SiH2F2/Mo(110) adsorption system
functional: detailed balance with unit sticking on r2SCAN+rVV10//rev-vdW-DF2
remark: the same calculation in rev-vdW-DF2 missed its lab check on binding energies; some starts fell apart, so it may be short-lived
base-10 logarithm of the desorption rate constant in s⁻¹ at 200 °C: -9.1
base-10 logarithm of the desorption rate constant in s⁻¹ at 300 °C: -4.6
base-10 logarithm of the desorption rate constant in s⁻¹ at 400 °C: -1.5